When Bi substituting for Ge (9-fold site) in Ta4Pt5Ge5 in P1 (1 in 10) is calculated with vdW-DF3-opt2 (remark: doubtful: it includes the strain energy of another functional's geometry), the substitution energy is 1.9 eV.
We ran r2SCAN+SOC on the tetragonal BaGeP2(110) surface in No. 122 (d_slab = 15.2 Å) (remark: doubtful: it includes the strain energy of another functional's geometry) and found that its surface energy is 0.5 J/m2.
We ran PET-OMAD-S (machine-learned potential) on the point defect Ge(P) (site 1 of 5) in triclinic ordered Ta0.375Nb0.625P in No. 1 (1 in every 16 substituted) and found that its substitution energy is 1.6 eV.
We ran DD-RSH-CAM on hexagonal ordered InSe0.5S0.5 in No. 186 and found that its theoretical widest gap near the Fermi level is 1.668 eV and its theoretical gap between filled and empty levels is 1.668 eV.
We ran r2SCAN on trigonal Pd2RhY3Mg3 in No. 157 and found that its lattice constant a is 7.387 Å and its lattice constant c is 4.069 Å.
When the point defect Mo(Ag) in wurtzite-stannite SnHgAg2Se4 (1 in every 8 substituted) is calculated with r2SCAN+D3(BJ) (remark: doubtful), the substitution energy is 1.5 eV.
We ran PBEsol on the point defect Pb(Si) (next to 4 Si) in tetragonal ordered Si0.5Sn0.5 in No. 82 (1 in every 15 substituted) and found that its theoretical widest gap near the Fermi level is 0.334 eV and its theoretical gap between filled and empty levels is 0.334 eV.
We ran HSE12 on the (100) surface of Eu2CN2Cl2 in C2/m (9.4 Å film) and found that its theoretical band gap is 2.5 eV.